With SevenNet-0 (machine-learned potential), we obtain for hydrogen at the oxygen position (H_{O}) in Ba2ZrRuO6 (#139) (1 out of 18) a substitutional energy of 3.52 eV. With r2SCAN+SOC, we obtain for calcium at the yttrium position (Ca_{Y}) in YRhPtSi2 (#67) (1 out of 6) a substitutional energy of 0.83 eV. With DFT (r2SCAN), we obtain for silicon at the phosphorus position (Si_{P}) (site 4 of 4) in InGa6P7 (#1) (1 out of 21) (remark: doubtful) a substitutional energy of 2.00 eV. Calculations on Sn substituting for Ge in CoAlGe (P4/nmm) (1 in 8) with hybrid DFT (HSE06) yield a substitutional energy of 0.55 eV. Calculations on Sn substituting for As (site 3 of 6) in In2GaAs3 (Pm) (1 in 12) with DFT-PBEsol yield a substitutional energy of 1.29 eV. With vdW-DF2, we obtain for gold at the molybdenum position (Au_{Mo}) (6-fold site) in pentamolybdenum trisilicide (#15) (1 out of 20) (remark: doubtful: it includes the strain energy of another functional's geometry) a substitutional energy of 2.55 eV. Calculations on P substituting for N (next to 3 Nb and 3 V) in Nb3V2N5 (P-6m2) (1 in 20) with rMS-RPBEl (remark: doubtful: it includes the strain energy of another functional's geometry) yield a substitutional energy of 2.47 eV. Calculations on nickel at the lithium position (Ni_{Li}) in Li2Ba2ZrS5 (#12) (1 out of 6) with SevenNet-l3i5 (machine-learned potential) yield a substitutional energy of 1.71 eV. With hybrid DFT (HSE06), we obtain for lead at the silver position (Pb_{Ag}) in AuAg2In (#139) (1 out of 18) a substitutional energy of 0.69 eV. Calculations on La substituting for Ba in BaAg2Sb2 (Cmme) (1 in 6) with DFT-PBEsol yield a substitutional energy of 0.20 eV. Calculations on Cd substituting for Pd (next to 2 Mg, 4 Mn and 6 Pd) in MgMn2Pd5 (C2/m) (1 in 20) with hybrid DFT (HSE06) (remark: doubtful: it includes the strain energy of another functional's geometry) yield a substitutional energy of 0.77 eV. Calculations on lanthanum at the strontium position (La_{Sr}) (site 1 of 2) in Sr3Fe2CoO9 (#164) (1 out of 9) with DFT (r2SCAN) yield a substitutional energy of -3.17 eV. With hybrid DFT (HSE06), we obtain for substitutional platinum (Pt_{Fe}) in austenite (iron) (1 out of 27) (remark: doubtful: it includes the strain energy of another functional's geometry) a substitutional energy of -1.25 eV. With DFT-PBEsol, we obtain for oxygen at the nitrogen position (O_{N}) (site 3 of 8) in GaAl3B4N8 (#8) (1 out of 16) (remark: doubtful: the cells may differ in a second way, such as a distortion that only some of them made, so their differences needn't come from the stated change) a substitutional energy of 0.15 eV. Calculations on titanium at the zirconium position (Ti_{Zr}) in ZrMnFeP2 (#119) (1 out of 5) with hybrid DFT (HSE06) yield a substitutional energy of 1.10 eV. Calculations on tantalum at the strontium position (Ta_{Sr}) (site 1 of 2) in Sr3SbO6 (#148) (1 out of 12) with DFT-PBEsol yield a substitutional energy of -7.38 eV.